| formula | symmetry | theory | surface formation energy [J m⁻²] |
|---|---|---|---|
| Na2Zn2S3(100) | P2_1/c | r²SCAN | 0.37 |
| HfNbO4(100) | I4_1md | r2SCAN+rVV10 | 1.05 |
| VBO4(100) | I-4 | r2SCAN+rVV10 | 0.38 |
| TmFe2Al(10-12) | P6_3/mmc | r²SCAN | 1.79 |